DFT results

With r²SCAN, we obtain for CrTi3Te6 (R-3) a Cr spin moment magnitude (with SOC) of 3.61 μB, a Ti spin moment magnitude (with SOC) of 0.78 μB and a net spin magnetic moment including spin–orbit interaction of 6.08 μB per formula unit.
With r²SCAN, we obtain for RbPuO4 (P21/c) a Pu spin moment magnitude (with SOC) of 0.90 μB.
With r²SCAN, we obtain for Hf1 K2 O6 Os1 (Fm-3m) an Os spin moment magnitude (with SOC) of 0.69 μB.
With r²SCAN, we obtain for Fe4 Mo1 Ta1 (F-43m) a Ta spin moment magnitude (with SOC) of 0.25 μB, a Mo spin moment magnitude (with SOC) of 0.45 μB, a Fe spin moment magnitude (with SOC) of 2.53 μB and a net spin magnetic moment including spin–orbit interaction of 9.77 μB per formula unit.
Calculations on NaFeCmWO6 (P21) with r2SCAN+U yield a Fe spin moment magnitude (with SOC) of 3.43 μB and an absolute local spin moment on curium including SOC of 6.20 μB.
With r2SCAN+rVV10, we obtain for Cl8 K1 Pu1 Sn2 (P-1) a Pu spin moment magnitude (with SOC) of 4.55 μB and a net spin magnetic moment including spin–orbit interaction of 4.85 μB per formula unit.
Calculations on Fe1 Ru1 Ta1 Zn1 (F-43m) with r²SCAN yield a Fe spin moment magnitude (with SOC) of 2.18 μB.
With r²SCAN, we obtain for Ge2 In3 Pt1 Pu3 (P-62m) a Pu spin moment magnitude (with SOC) of 4.90 μB and a net spin magnetic moment including spin–orbit interaction of 16.47 μB per formula unit.
With r2SCAN+rVV10, we obtain for Rb2NaCmBr6 (Fm-3m) an absolute local spin moment on curium including SOC of 6.55 μB and a net spin magnetic moment including spin–orbit interaction of 6.84 μB per formula unit.
Calculations on Yb2Cu(SO4)2(TeO3)2 (P-1) with r²SCAN yield an Yb spin moment magnitude (with SOC) of 0.85 μB, a Cu spin moment magnitude (with SOC) of 0.71 μB and a net spin magnetic moment including spin–orbit interaction of 2.83 μB per formula unit.
With r²SCAN, we obtain for YbYV2O8 (I-4m2) an Yb spin moment magnitude (with SOC) of 0.88 μB.
Calculations on K2Cu2VTe4 (C222) with r2SCAN+rVV10 yield a V spin moment magnitude (with SOC) of 1.44 μB and a net spin magnetic moment including spin–orbit interaction of 1.02 μB per formula unit.
Calculations on YbICl2 (C2/m) with r2SCAN+rVV10 yield an Yb spin moment magnitude (with SOC) of 0.62 μB.
With r²SCAN, we obtain for Cr2 V5 W2 (P-1) a Cr spin moment magnitude (with SOC) of 1.80 μB.
Calculations on Na2PaUS6 (P21/c) with r²SCAN yield a U spin moment magnitude (with SOC) of 1.08 μB.
With r²SCAN, we obtain for Al2 Am1 S4 (Cccm) an Am spin moment magnitude (with SOC) of 6.46 μB and a net spin magnetic moment including spin–orbit interaction of 6.87 μB per formula unit.